First-principles data

ωB97M-V/SMD//B3LYP-D4 gives the aqueous cleavage of the Si-Si bond of SiH2(OH)-SiH2OH (a cluster model of silicon) by OH⁻ (3 further explicit waters, etchant at 1 mol/L, associative path) (remark: this method missed its lab check) a Gibbs energy barrier at 25 °C (largest rise from the reactants or any minimum reached first) of 42.8 kJ/mol, a log10 of the Eyring rate per bond in s⁻¹ (25 °C, 1 mol/L of etchant) of 5.3 and a log10 of the second-order Eyring rate constant per bond in L mol⁻¹ s⁻¹ (25 °C, dilute limit) of 8.3.
LDA predicts that (La, Al) co-substituted perovskite SrTiO3 (1 La on Sr sites and 1 Al on Ti sites per 4 formula units) (lowest arrangement found, (001) film at -1% biaxial strain, space group P2, pseudocubic axes a ≤ b, single domain at 0 K and fixed strain) (remark: the same calculation in r2SCAN+rVV10 missed its lab check; for one orientation of the dopants; omits the quantum motion that keeps real SrTiO3 non-polar) has a mean static permittivity of 76.7, a static permittivity normal to the film of 58.6, a static permittivity along a of 64.2, a static permittivity along b of 107 and a static permittivity along c of 58.6.